Simulation summary

- amorphous phase of In-Ga-Zn-O with 2:3:1 cation stoichiometry, O atom (bonded to 1 In, 1 Ga and 1 Zn; 3.75 Å from the defect) at an O vacancy holding two H (charge +2; as one H on metal and a hydroxyl; the missing O was bonded to 1 In and 2 Ga; nearest metals Ga at 1.9 Å, In at 2.1 Å, Ga at 2.5 Å, In at 3.1 Å and Ga at 3.5 Å): DFT (r2SCAN) (remark: such values missed their lab check; a learned potential made the glass; the sign means little, as η is near 1) nuclear quadrupole coupling constant C_Q of ¹⁷O 3.97 MHz, EFG asymmetry parameter η 0.96
- amorphous phase of In-Ga-Zn-O with 3:2:1 cation stoichiometry, O atom (bonded to 4 In; 3.85 Å from the defect) at interstitial H (charge +1; as a hydroxyl; nearest metals Ga at 2.4 Å, In at 2.6 Å, Ga at 2.7 Å, Ga at 3.1 Å and Ga at 3.2 Å): LAK on r2SCAN geometries (remark: such values missed their lab check; a learned potential made the glass; includes a lasting rearrangement of the glass) nuclear quadrupole coupling constant C_Q of ¹⁷O 2.03 MHz
- amorphous In-Ga-Zn oxide (In:Ga:Zn = 1:4:1), O atom (bonded to 3 Ga; 2.62 Å from the defect) at an O vacancy (charge +2; the missing O was bonded to 1 In and 2 Ga; nearest metals In at 1.8 Å, Ga at 2.2 Å, Ga at 2.5 Å, In at 3.2 Å and Ga at 3.5 Å): LAK on r2SCAN geometries (remark: such values missed their lab check; a learned potential made the glass; includes a lasting rearrangement of the glass) nuclear quadrupole coupling constant C_Q of ¹⁷O 5.55 MHz
- a-InZnO (In:Zn = 5:1), O atom (bonded to 3 In and 1 Zn; 2.85 Å from the defect) at interstitial H (charge -1; as a hydroxyl; nearest metals In at 2.4 Å, Zn at 2.5 Å, In at 2.7 Å, In at 2.9 Å and In at 2.9 Å): HSE06 on r2SCAN geometries (remark: such values missed their lab check; a learned potential made the glass; it may ionize in a larger cell; metals trap two of the electrons, and in HSE06 such forms are almost never as stable as charge +1) nuclear quadrupole coupling constant C_Q of ¹⁷O 2.95 MHz